TaNb3C2N2 in P-6m2 / DFT-PBEsol / electronic density of states near the Fermi level (within about 0.2 eV) 0.404 states/eV per atom / arithmetic mean of the Voigt and Reuss shear moduli 169.1 GPa / E_Hill 433.2 GPa / second-order elastic constant C11 589.9 GPa / second-order elastic constant C12 203.7 GPa / second-order elastic constant C13 185.2 GPa
Rb2TlInO4 in P2/m, ε_biax = -1% in the (010) plane / r2SCAN+D3(BJ)-ATM / E_strain 1.644 meV/atom / mean biaxial stress (tension positive) -1.659 GPa
NbCuAl in P63/mmc / vdW-DF3-opt1 / electronic density of states near the Fermi level (within about 0.2 eV) 0.415 states/eV per atom
Mo4IrRh3 in I4/mmm / DFT-PBEsol / ΔEf -0.23 eV atom⁻¹
NbAsP in C2/m, +1.2% shear strain between [001] and [010] / DFT (r2SCAN) (remark: without LO-TO splitting) / highest optical phonon frequency at Γ 375 cm⁻¹
Sn2TaNbO7 in Cm, under uniaxial strain of +2% in the [001] direction / revTPSS / calculated direct band gap 1.859 eV
Ti6NbMo2Ni3 in Cmmm / DFT (LDA) / electronic density of states near the Fermi level (within about 0.4 eV) 1.037 states/eV per atom
PbGe2Te3 in Cm / rev-vdW-DF2 / speed of sound (shear waves, polycrystal) 1.669 km/s / Debye temperature (elastic) 174.1 K
Sn6SiC in P3m1 / DFT (LDA) / average volume per atom 26.5 Å³/atom
Mg3Be3Se4Te2 in P3m1, in the Cd3Be3Se4Te2 lattice / hybrid DFT (HSE06) / calculated direct band gap 2.065 eV
Na2N3I in P4/mbm / hybrid DFT (HSE06) / average volume per atom 19.4 Å³/atom
W2CoRh in Pmm2 / DFT-PBEsol / average volume per atom 13.7 Å³/atom